Task: estimate the PBEsol result for Sn2PbSi in P-6m2 (-3% uniaxial strain along [0001]).
Answer: minimum optical phonon frequency ω_min at the Γ point (imaginary modes negative) 14.36 1/cm

Q: What does HSE06 give for Hf2RuSi2 in Immm?
A: The minimum optical phonon frequency ω_min at the Γ point (imaginary modes negative) is 133.4 1/cm.

Task: estimate the SevenNet-0 (machine-learned potential) result for AuZnAl4 in I41/amd.
Answer: minimum optical phonon frequency ω_min at the Γ point (imaginary modes negative) 65.16 1/cm

Q: What does MACE-MPA-0 (machine-learned potential) give for NbPtSi in P4/nmm?
A: The minimum optical phonon frequency ω_min at the Γ point (imaginary modes negative) is 67.53 1/cm.

Task: estimate the r2SCAN result for Cd3Mg2SeTe4 in I-4m2 (at 1 GPa).
Answer: minimum optical phonon frequency ω_min at the Γ point (imaginary modes negative) 29.82 1/cm, mean clamped-ion dielectric constant 6.266 and directionally averaged long-wavelength refractive index 2.503

Task: estimate the PBEsol result for Rh3Pd3Zn3InGa2 in Cmm2 (at 4 GPa).
Answer: minimum optical phonon frequency ω_min at the Γ point (imaginary modes negative) 60.68 1/cm

Task: estimate the SevenNet-l3i5 (machine-learned potential) result for Ti3Pt2PdIn2Al in Amm2.
Answer: minimum optical phonon frequency ω_min at the Γ point (imaginary modes negative) 50.17 1/cm

Task: estimate the PBEsol result for Hf2VIrO8 in Cmm2.
Answer: minimum optical phonon frequency ω_min at the Γ point (imaginary modes negative) 75.19 1/cm

Q: What does r2SCAN give for lanthanum sesquisulfide in Fddd?
A: The minimum optical phonon frequency ω_min at the Γ point (imaginary modes negative) is 31.64 1/cm, the mean clamped-ion dielectric constant is 4.933 and the directionally averaged long-wavelength refractive index is 2.221.
Experiment gives La2S3 (γ, Th3P4-defect structure, I-43d) an electronic permittivity of 7 and a refractive index of 2.8 (at 550 nm).

Q: What does PBEsol give for Rb2N3I in P4/mbm?
A: The minimum optical phonon frequency ω_min at the Γ point (imaginary modes negative) is 46.13 1/cm.

Q: What does PBEsol give for SrPtAgGe2 in I-4m2?
A: The minimum optical phonon frequency ω_min at the Γ point (imaginary modes negative) is 29.76 1/cm.

Q: What does HSE06 give for WRuNi2 in I-4m2?
A: The minimum optical phonon frequency ω_min at the Γ point (imaginary modes negative) is 133.5 1/cm.

Task: estimate the PBEsol result for HfSnS4 in Cmmm.
Answer: minimum optical phonon frequency ω_min at the Γ point (imaginary modes negative) -68.09 1/cm

Task: estimate the PBEsol result for GaAl2N3 in P63mc (-0.5% biaxial strain in the (0001) plane).
Answer: minimum optical phonon frequency ω_min at the Γ point (imaginary modes negative) 86.41 1/cm, directionally averaged lattice thermal conductivity κL at 300 K 155.6 W/m-K, phonon thermal conductivity perpendicular to the c-axis at 300 K 188.0 W/m-K, c-axis component of the lattice thermal conductivity tensor at 300 K 90.75 W/m-K and orientation-averaged phonon thermal conductivity at 300 K for isotopically pure material 163.3 W/m-K

Q: What does r2SCAN give for RbYSeTe in R3m?
A: The minimum optical phonon frequency ω_min at the Γ point (imaginary modes negative) is 68.82 1/cm, the directionally averaged lattice thermal conductivity κL at 300 K is 2.494 W/m-K, the phonon thermal conductivity perpendicular to the c-axis at 300 K is 2.915 W/m-K, the c-axis component of the lattice thermal conductivity tensor at 300 K is 1.654 W/m-K and the orientation-averaged phonon thermal conductivity at 300 K for isotopically pure material is 2.522 W/m-K.

Q: What does EAM (force field) give for Cu2Al3 in P-3m1?
A: The minimum optical phonon frequency ω_min at the Γ point (imaginary modes negative) is 179.0 1/cm.

Task: estimate the r2SCAN result for Al3PSb2 in Imm2.
Answer: minimum optical phonon frequency ω_min at the Γ point (imaginary modes negative) 71.84 1/cm, directionally averaged lattice thermal conductivity κL at 300 K 38.64 W/m-K and orientation-averaged phonon thermal conductivity at 300 K for isotopically pure material 39.70 W/m-K

Task: estimate the vdW-DF3-opt1 result for Sb2Se2Te in R-3m (-3% uniaxial strain along [11-20]).
Answer: minimum optical phonon frequency ω_min at the Γ point (imaginary modes negative) 55.54 1/cm

Q: What does PBEsol give for PbZn3Se4 in P-43m?
A: The minimum optical phonon frequency ω_min at the Γ point (imaginary modes negative) is 39.48 1/cm.

Q: What does r2SCAN give for La3O4I in P4/mmm (on the lattice of La3O4At)?
A: The minimum optical phonon frequency ω_min at the Γ point (imaginary modes negative) is 32.75 1/cm, the mean clamped-ion dielectric constant is 4.268, the directionally averaged long-wavelength refractive index is 2.066 and the linear birefringence (e-ray index minus o-ray index) is -0.144.

Q: What does r2SCAN give for Ti3N2O3 in Cmcm?
A: The minimum optical phonon frequency ω_min at the Γ point (imaginary modes negative) is 128.1 1/cm, the directionally averaged lattice thermal conductivity κL at 300 K is 9.961 W/m-K and the orientation-averaged phonon thermal conductivity at 300 K for isotopically pure material is 9.993 W/m-K.

Q: What does r2SCAN give for Li2BaGeSe2S2 in Fmm2?
A: The minimum optical phonon frequency ω_min at the Γ point (imaginary modes negative) is 72.29 1/cm.

Q: What does PET-OMat-S (machine-learned potential) give for CaSc2Rh3 in P4/mmm?
A: The minimum optical phonon frequency ω_min at the Γ point (imaginary modes negative) is 79.34 1/cm.

Q: What does GFN1-xTB (tight binding) give for TiRh7 in Fm-3m (+2% biaxial strain in the (001) plane)?
A: The minimum optical phonon frequency ω_min at the Γ point (imaginary modes negative) is 91.26 1/cm.

Task: estimate the PBEsol result for In4Al3P6As in R3m.
Answer: minimum optical phonon frequency ω_min at the Γ point (imaginary modes negative) 33.50 1/cm

Task: estimate the PBEsol result for ZrRuFeSn in F-43m (+1.6% uniaxial strain along [110]).
Answer: minimum optical phonon frequency ω_min at the Γ point (imaginary modes negative) 185.9 1/cm

Q: What does r2SCAN give for Cs2CdZnF6 in Fm-3m?
A: The minimum optical phonon frequency ω_min at the Γ point (imaginary modes negative) is 84.24 1/cm.

Task: estimate the PBEsol result for double perovskite MgLa2GeO6.
Answer: minimum optical phonon frequency ω_min at the Γ point (imaginary modes negative) 26.25 1/cm, mean clamped-ion dielectric constant 4.736 and directionally averaged long-wavelength refractive index 2.176

Task: estimate the PBEsol result for YNiCu in P-6m2.
Answer: minimum optical phonon frequency ω_min at the Γ point (imaginary modes negative) 119.3 1/cm

Task: estimate the HISS result for TiNi4Cu in F-43m (on the lattice of ScNi4Cu).
Answer: minimum optical phonon frequency ω_min at the Γ point (imaginary modes negative) 82.89 1/cm

Task: estimate the PBEsol result for KInRuH6 in P312.
Answer: minimum optical phonon frequency ω_min at the Γ point (imaginary modes negative) 68.61 1/cm

Q: What does HSE06 give for BaPdPO6 in P312?
A: The minimum optical phonon frequency ω_min at the Γ point (imaginary modes negative) is 91.05 1/cm.